Computed values

Formula, Symmetry, System, Theory, Remark, E_form [eV]
ordered K2NaAlAs1.5P0.5, "P1, No. 1", "neutral Na monovacancy, 24 atoms per supercell, pure elements as reference", DFT (PBE), -, 1.35
fluorite-type CoSi2, "Fm-3m, No. 225", "neutral interstitial Si, 48-site supercell, μ_Co at the Co-rich limit", DFT-LDA, doubtful, 2.35
Ba2TiTaO6, "P4/mmm, No. 123", "neutral interstitial H atom, 30 atoms per supercell, pure elements as reference", BLYP, doubtful: it includes the strain energy of another functional's geometry, 1.91
ordered Hf0.8Ti0.2S0.4Se1.6, "P3m1, No. 156", "neutral S on the Hf site (site 1 of 4), 45 atoms per supercell, pure elements as reference", r2SCAN+D3(BJ), -, 6.09
luzonite-type In3GaAs4, P-43m, "neutral In vacancy, 32-atom cell, from the pure elements", DFT (PBE), doubtful: it includes the strain energy of another functional's geometry, 2.06
ordered TaW0.5Mo0.5Se4, "Pmm2, No. 25", "neutral Ta monovacancy (site 2 of 2), 24 atoms per supercell, pure elements as reference", PBE+D3(BJ), -, 4.80
MoSi3C4, "P3m1, No. 156", "neutral Si on the Mo site, 32 atoms per supercell, pure elements as reference", DFT (PBEsol), -, -0.43
KCdSb, "P4/nmm, No. 129", "neutral K monovacancy, 24 atoms per supercell, pure elements as reference", SevenNet-0+D3(BJ) (machine-learned potential), -, 1.59